Q: What does r²SCAN give for CGd2O7Si (P-1, #2)?
A: The energy above the ground-state hull is 0.0 meV atom⁻¹, the cohesive energy Ec is 6.72 eV per atom and the density ρ is 5.98 g/cm^3.